According to r²SCAN+rVV10, the Pd (111)–olivine-structured BeAl2O4 (101) interface has an interface spacing of 1.56 Å.